Ni$_3$FeMn$_4$ (Fmm2, orthorhombic) | PBEsol (remark: doubtful) | volume: 10 Å³ per atom
AlGaInAs$_3$ (P6$_3$mc, hexagonal) | PET-OMat-S (machine-learned potential) | volume: 26 Å³ per atom